Simulation summary

formula & space group & functional & density of states within about 0.2 eV of the Fermi level [states/eV per atom] \\
\hline
In$_3$GaP$_2$Sb$_2$ & Pm, #6 & MN15-L & 0.064 \\